MVS gives B1 neptunium monosulfide a near-Fermi-level density of states (DOS, window half-width ≈ 0.2 eV) of 1.181 states/eV per atom, a mean carrier speed at the Fermi energy of 2.484 10⁵ m/s, a spin polarisation of the electronic states near the Fermi level of 55.23 % and a max. atomic spin moment ms of 3.406 μ_B. In the lab, it shows an ordered moment of 0.9 μB (for Np, 4.2 K).

hybrid DFT (HSE06) gives a Sn atom occupying a Sb lattice site (site 3 of 3) in AlGa2AsSb2 [P2, monoclinic] (substituted fraction x = 1/8) (remark: doubtful: it includes the strain energy of another functional's geometry) an energy of substitution of 1.1 eV.